Calculated properties

crystal, symmetry, case, theory, remark, result
platinum silicide (Pt4Si), P4/nmm, "neutral V_Pt defect (12-fold site), 40-atom simulation cell", DFT (PBEsol), -, density of states within about 0.4 eV of the Fermi energy 0.682 states/eV per atom
Sr2Pd4AuGa3 intermetallic, P-4m2, "neutral Au_i defect, 30 atoms per supercell, pure elements as reference", r2SCAN meta-GGA, doubtful: a label or description may not fit the structure that was computed, defect formation enthalpy ΔHf 0.22 eV
hafnium rhodium arsenide (HfRhAs), P-62m, "(10-10) surface plane, d_slab = 11.4 Å", DFT (PBEsol), -, theoretical band-gap energy 0.00 eV
PtSbAs, P213, -, DFT-LDA, -, theoretical band-gap energy 0.00 eV
InGaSSe, C2/m, "Pb substituting for Ga, 1 in 6", r2SCAN+D3(BJ), -, net spin magnetization integrated over the cell 1 μ_B; maximum local spin moment 0.189 μ_B
barium strontium chloride (BaSrCl4), R-3m, "(11-20) surface plane, d_slab = 7.5 Å", HSE06 hybrid DFT, -, VBM depth below vacuum 6.85 eV
Rb2GeClBr3, Immm, -, PBEsol+D3(BJ), -, E_form -1.56 eV/atom
Hg3S2Se(010), Cc, d_slab = 12.7 Å, HSE06 hybrid DFT, -, theoretical minimum direct band gap 1.111 eV
titanium molybdenum boride (TiMoB4), P6/mmm, "neutral V_Mo defect, 24 atoms per supercell, pure elements as reference", PET-OMAD-S (machine-learned potential), -, defect formation enthalpy ΔHf 1.39 eV
HfPtPd2 intermetallic, I4/mmm, "(100) surface plane, d_slab = 9.9 Å", r2SCAN meta-GGA, -, mean nearest-neighbour distance 2.733 angstrom; distance between the top and bottom atomic planes of the slab 7.935 angstrom; minimum interatomic distance 2.668 angstrom
HfZrNb2Sn2 intermetallic, I4mm, "(100) surface plane, d_slab = 8.0 Å", SOGGA, -, density of states within about 0.2 eV of the Fermi energy 1.254 states/eV per atom
Mg4TeS3, Amm2, -, HSE06 hybrid DFT, -, E_form -1.36 eV/atom
Zr2Ir2Al3Ga intermetallic, Cm, -, DFT (PBEsol), -, average volume per atom 16.7 A^3/atom
Hf2ZrS3Se3, P31m, "isolated sheet, 1 layer thick", rVV10, -, electron effective mass m* 0.42 mₑ
potassium barium niobium oxide (KBa3Nb4O12), P4/mmm, "neutral V_Nb defect, 40 atoms per supercell, pure elements as reference", SG4, doubtful: it includes the strain energy of another functional's geometry, defect formation enthalpy ΔHf 3.70 eV
magnesium beryllium lead phosphide (MgBePb2P4), I-4, -, PET-OMat-S (machine-learned potential), -, E_form -0.06 eV/atom
Ba2SrSeO6(110), Fm-3m, d_slab = 5.9 Å, mBEEF, doubtful: it includes the strain energy of another functional's geometry, surface energy σ 1.04 J m⁻²
ZrPdAg intermetallic, P4/nmm, "W_Zr defect, 1 of 8 replaced", SOGGA, -, density of states within about 0.4 eV of the Fermi energy 0.499 states/eV per atom
Zr3CoAl3Sn2 intermetallic, P-62m, "(10-10) surface plane, d_slab = 18.1 Å", HSE06 hybrid DFT, -, density of states within about 0.2 eV of the Fermi energy 0.290 states/eV per atom; spin polarisation of the electronic states near the Fermi level 9.98 %; maximum local spin moment 1.471 μ_B
TeO3, R-3c, "Sn substituting for Te, 1 in 8", MS-B86bl, -, substitutional energy 1.63 eV
WTi3O8, Immm, "neutral Ti vacancy (site 2 of 2), 36-atom cell, from the pure elements", r2SCAN meta-GGA, doubtful, defect formation enthalpy ΔHf 4.25 eV
Al2BP2As(100), I-4m2, d_slab = 9.1 Å, r2SCAN meta-GGA, -, surface energy σ 0.86 J m⁻²
beryllium lanthanum chromium sulfide (BeLa3CrS7), P63, -, LDA+U+SOC, not the ground state, maximum local spin moment 3.152 μ_B; maximum absolute local orbital moment 0.020 μ_B
CdI2-type hafnium ditelluride, -, "Mg_Hf defect, doped with 25% magnesium", LDA (VWN), -, density of states within about 0.4 eV of the Fermi energy 0.476 states/eV per atom
hafnium vanadium tungsten oxide (HfV2WO10), P4, "Ti_V defect, 1 of 4 replaced", r2SCAN meta-GGA, doubtful, theoretical width of the largest electronic gap close to EF 1.788 eV
CaPd2In7 intermetallic, I4/mmm, -, r2SCAN meta-GGA, -, density of states within about 0.4 eV of the Fermi energy 0.346 states/eV per atom
Ba3As2O8, R-3m, "P_O defect (2-fold site), 1 of 16 replaced", DFT-LDA, "doubtful: differences from other cells or methods may come from unequal k-meshes, smearings or other settings", maximum local spin moment 0.719 μ_B
MgZn3S2Te2, P3m1, "Cu_Mg defect (next to 3 S and 1 Te), 1 of 6 replaced", r2SCAN+D3(BJ)-ATM, doubtful, net spin magnetization integrated over the cell 0.024 μ_B; maximum local spin moment 0.011 μ_B
calcium palladium phosphide (CaPd2P2), P2/m, -, r2SCAN meta-GGA, -, density of states within about 0.4 eV of the Fermi energy 0.340 states/eV per atom
Mn2Fe3Ga3 intermetallic, Pmmm, "neutral V_Fe defect (site 2 of 3), 32-atom simulation cell", r2SCAN meta-GGA, doubtful, net spin magnetization integrated over the cell 52.97 μ_B
Mg2Cd4SeTe5, Pmm2, "Au_Mg defect (site 2 of 2), 1 of 4 replaced", optB88-vdW, doubtful: the cell isn't fully relaxed, substitutional energy 2.63 eV
Si4CSn3, P-4m2, -, DFT (PBEsol), -, density of states within about 0.4 eV of the Fermi energy 0.280 states/eV per atom